Formula, Space group, Method, Remark, Result
KMnCl3·2H2O, #2, r2SCAN+U, -, nearest neighbours (O–H) 0.98 Å; nearest neighbours (H–Cl) 2.17 Å; nearest neighbours (Mn–O) 2.19 Å; nearest neighbours (K–O) 3.04 Å
Sr3CeFe2O9, #164, r2SCAN+U, "metallic, and in good metals electrons carry most of the heat", bulk over shear modulus 1.91; longitudinal sound speed 6.44 km/s; transverse sound speed 3.58 km/s; mean sound speed 3.99 km/s; Debye temperature 503 K; minimum lattice thermal conductivity 1.4 W/(m K)
Pd8P2Te, C2/m, r²SCAN, -, elastic constant (C46) -4.4 GPa
Sr3In2(SeO3)6, #167, r²SCAN, -, mean Bader basin volume (Sr) 17.3 Å³; mean Bader basin volume (In) 11.5 Å³; mean Bader basin volume (Se) 17.0 Å³; mean Bader basin volume (O) 15.8 Å³
La2Cr3O12, #70, r2SCAN with spin–orbit coupling, -, valence spin splitting 0.00 meV; valence spin splitting coefficient α 0.00 eV Å; conduction spin splitting 0.00 meV; conduction spin splitting coefficient α 0.00 eV Å
EuNiSi2, #63, r²SCAN, -, field gradient Vzz (Eu) 6.40 ×10²¹ V/m²; field gradient's asymmetry (Eu) 0.20; quadrupole coupling size (Eu) 140 MHz; highest NQR line (Eu) 41.6 MHz; field gradient Vzz (Ni) 1.26 ×10²¹ V/m²; field gradient's asymmetry (Ni) 0.58
Cu2NiAsO6, #15, r2SCAN+U, -, mean electron mass 5.80 electron masses
Ba3Ag2Bi4, #12, r2SCAN+rVV10, -, states at the Fermi level 0.083 per eV per atom
KLa5S8, #82, r²SCAN, -, energy above hull 4 meV/atom; cohesive energy 5.58 eV/atom; density 4.79 g/cm³
Ta2Ir2Au, #127, r²SCAN, -, plasma frequency 4.35 eV; rms Fermi velocity 4.72 ×10⁵ m/s; resistivity times mean free path 13.5 ×10⁻¹⁶ Ω m²; lowest plasma frequency 4.10 eV; highest plasma frequency 4.80 eV; resistivity times mean free path along best axis 9.77 ×10⁻¹⁶ Ω m²
BaCaSn, Pnma, r²SCAN, -, mean Bader charge (Ba) 1.17 e; mean Bader charge (Ca) 1.31 e; mean Bader charge (Sn) -2.47 e
Y7Pt2Bi2, #44, r²SCAN, -, net moment 0.00 μB per atom
Cs3Zn2CoF9, #166, r2SCAN+U, -, nearest neighbours (Zn–F) 2.04 Å; nearest neighbours (Co–F) 2.05 Å; nearest neighbours (Cs–F) 3.09 Å
YFe2B2C, I4/mmm, r²SCAN, -, unscreened plasma energy of free electrons 2.89 eV; least unscreened plasma energy over polarisations 1.70 eV; lowest plasmon 19.06 eV; sunlight absorbed by an opaque piece 45 %; daylight through a 10 nm film 25 %; width of hyperbolic range 0.00 eV
C12H10Co2O11S2, #15, r2SCAN+rVV10, -, mean Bader basin volume (Co) 9.1 Å³; mean Bader basin volume (H) 3.6 Å³; mean Bader basin volume (C) 8.8 Å³; mean Bader basin volume (O) 15.5 Å³; mean Bader basin volume (S) 22.2 Å³
PaSeCl2, #11, HSE06, -, calculated least direct gap 2.60 eV